rhombohedral Ir2MnSr7O12 in R32 by PBE+U -> net magnetic moment μ 0.14 μ_B/atom
VGa2 in P6222 by GGA-PBEsol -> heat of formation -0.06 eV per atom
monoclinic Ga2PAs in Cm, +1.6% uniaxial strain parallel to [001] by GGA-PBEsol -> cell length a 14.50 Å, unit-cell parameter b 3.901 Å, c lattice constant 9.489 Å, D_calc 4.743 g/cc, average nearest-neighbor distance ⟨dNN⟩ 2.384 Å, shortest Ga–neighbor distance in the first coordination shell 2.348 Å
orthorhombic Cr2OSeI2 in Pmm2 by DFT-LDA (remark: doubtful: it includes the strain energy of another functional's geometry) -> heat of formation -0.66 eV per atom